Simulation summary

At the HSE06 level, the (11$\bar{2}$0) surface plane of V$_{4}$InAlC$_{2}$ (P$\bar{6}$m2) (5.9 Å film) shows a WF of 3.93 eV.

At the MACE-MPA-0 (machine-learned potential) level, the (10$\bar{1}$0) surface plane of Mg$_{3}$Y$_{3}$Ir$_{2}$Au (P$\bar{6}$2m) (6.4 Å film) shows a specific surface energy of 1.17 J/m^2.